RPBE predicts that Al substituting for Co at the coincidence interface of Si-terminated CoSi2(111) with Ru(0001) (one solute atom per 0.86 nm², matched at 7:13 surface cells, rotated by 5.2°, Ru strained by 2% and 2%) (remark: the same calculation in r2SCAN missed its lab check; an idealized interface, with no sites tried inside the Ru; the conductor would break within itself first) has a Rice-Wang change in work of separation per solute atom, solute on the Ru fracture surface (negative if embrittling) of 0.48 eV. DFT-HSE06 predicts that In on Al's site near the interface of amorphous Al2O3 on amorphous InGa3Zn2O8 (0.0 Å into the amorphous InGa3Zn2O8 from interface 2, at a site bonded to 4 O) (remark: one site in one model; involves a charge at which the stack's own anions bond to each other; not converged with the cell's size; this method missed its lab check) has a defect effective U parameter centered on charge state +1 of -0.09 eV. ωB97M-V//ωB97X-D3(BJ) predicts that the gas-phase protolysis Pt(CH3)3Cp + PH3 → Pt(CH3)2(PH2)Cp + CH4 (remark: this method missed its lab check on transition metals' reaction enthalpies) has a ΔrH(298 K) of -84.3 kJ mol⁻¹, a molar Gibbs energy change on reaction at 100 °C and a pressure of 1 bar of -77.2 kJ mol⁻¹, a molar Gibbs energy change on reaction at 200 °C and a pressure of 1 bar of -75.7 kJ mol⁻¹, a molar Gibbs energy change on reaction at 300 °C and a pressure of 1 bar of -74.2 kJ mol⁻¹ and a molar Gibbs energy change on reaction at 400 °C and a pressure of 1 bar of -72.8 kJ mol⁻¹. HSE06-D3(BJ)//r2SCAN+rVV10 gives the ligand transfer F* + HI → I* + HF, which hands I to a top In atom (originally bonded to 6 F) on InF3(01-12) (1.17 nm² slab cell) (remark: not checked against measurements) a ΔE of the deepest bound state found vs. the separated reactants of -1.90 eV and a reaction energy from the most strongly bound state found to the separated products of 1.08 eV.